At the r2SCAN+U level, CsBaCrF6 [P63mc, no. 186] shows a density of 4.94 g/cc and an energy relative to competing phases of 28 meV atom⁻¹. When Tl2GeSe3 (P-1) is measured, the band gap is 1.7 eV (triclinic) and the density is 6.81 g/cm³ (triclinic, X-ray density). According to HSEsol, Tl2GeSe3 [P-1, no. 2] has a calculated minimum direct energy gap of 1.78 eV, a calculated fundamental gap including spin–orbit effects of 1.51 eV, a density of 6.88 g/cc and an energy relative to competing phases of -2 meV atom⁻¹. At the DFT (r2SCAN) level, HgMo2F6 [Fm-3m, no. 225] shows a calculated energy gap of 1.85 eV. According to r2SCAN+rVV10, Gd2NBr2 [P3m1, no. 156] has a maximum magnetic moment on an individual atom of 7.15 Bohr magnetons, a magnetisation μ0M of 1.51 T, a magnitude of the spin polarisation P at the Fermi energy of 70 % and an energy of the lowest non-ferromagnetic order relative to the ferromagnetic state of 0.0 meV per magnetic atom. At the DFT (r2SCAN) level, BaMg2Ga2N4 [P4/m, no. 83] shows a density of 5.27 g/cc, an energy relative to competing phases of -22 meV atom⁻¹ and a cohesive energy (E_coh) of 4.16 eV/atom. At the r2SCAN+U level, Na3Mn2O5 [P-1] shows a calculated energy gap of 1.58 eV. According to r2SCAN+U, Cs3YFe2O6 [P-3m1, no. 164] has a calculated minimum direct energy gap of 1.25 eV. According to r2SCAN+U+rVV10, MnPtI6 [R-3, no. 148] has a maximum magnetic moment on an individual atom of 4.56 Bohr magnetons, a magnetisation μ0M of 0.00 T and an energy of the lowest non-ferromagnetic order relative to the ferromagnetic state of -10 meV per magnetic atom. At the DFT (r2SCAN) level, Cd3O2Cl2 [P21/c] shows a formation energy of -1.31 eV/atom. Experiment gives ThOF2 (phase not stated) a formation enthalpy of -1665.2 kJ/mol (298 K). According to DFT (PBE), ThOF2 [P21/c, no. 14] has a formation energy of -3.97 eV/atom. According to DFT (PBE), TaMn2 [Fd-3m] has a bulk modulus B of 207 GPa. At the hybrid DFT (HSE06) level, NaOH [Pbcm] shows a HSE06 bulk modulus of 39 GPa, a shear modulus (HSE06) of 23 GPa and an elastic modulus E at the HSE06 level of 58 GPa. According to vdW-DF3-opt2, InGeSe3 [P-31m, no. 162] has a V/N of 25.6 Å3/atom. According to r2SCAN+rVV10, CsCrF5 [Pnma] has a bulk modulus B of 26 GPa. According to DFT (r2SCAN), Eu2O2(CO3) [Cmcm, no. 63] has a net magnetic moment μ of 1.50 μB/atom. At the DFT (r2SCAN) level, CuFeO(PO4) [Pnma, no. 62] shows a density of 4.41 g/cc, an energy relative to competing phases of -15 meV atom⁻¹ and a cohesive energy (E_coh) of 5.06 eV/atom. At the r2SCAN+U level, Li3FeNbO5 [C2/c] shows a donor d-state share of the VB top or acceptor d-state share of the CB bottom (whichever is smaller) of 68 %. Experimentally, Yb2O3 (Ia-3) has an ordered moment of 1.05 μB (for Yb, 1.25 K, site I). At the DFT (r2SCAN) level, Yb2O3 [R-3c, no. 167] shows a maximum magnetic moment on an individual atom of 0.94 Bohr magnetons, a magnetisation μ0M of 0.34 T and an energy of the lowest non-ferromagnetic order relative to the ferromagnetic state of 2 meV per magnetic atom. At the AFQMC on cohesion (against r2SCAN) level, Li2CaBeN2 [R-3m] shows an auxiliary-field quantum Monte Carlo correction to the cohesive energy of -0.07 eV/atom. At the r2SCAN+U+rVV10 level, KFeCl4 [P21/c] shows a density of 2.61 g/cc. At the DFT (PBEsol) level, Ag2HgBr4 [Cmmm, no. 65] shows a density of 6.69 g/cc. At the r2SCAN+rVV10 level, Na2ThGeSe4 [P2/m, no. 10] shows a formation energy of -1.33 eV/atom. At the DFT (r2SCAN) level, TlAuCl2 [Pa-3, no. 205] shows a bulk modulus B of 14 GPa. At the DFT (r2SCAN) level, NaGdF4 [P3, no. 143] shows a density of 5.68 g/cc, an energy relative to competing phases of -33 meV atom⁻¹ and a cohesive energy (E_coh) of 5.39 eV/atom.